Computed values

At the PBE level, Ni3N4 [Fd-3m] shows a N(E) within ~0.4 eV of E_F of 0.559 states/eV per atom.
At the PBEsol level, ZnNiFe4O8 [R3m] (remark: doubtful: the cells may be in different spin or electronic states, so their differences needn't come from the stated change) shows a N(E) within ~0.4 eV of E_F of 0.636 states/eV per atom, a spin polarisation near the Fermi level of -93.19 % and a maximum local spin moment of 3.363 Bohr magnetons.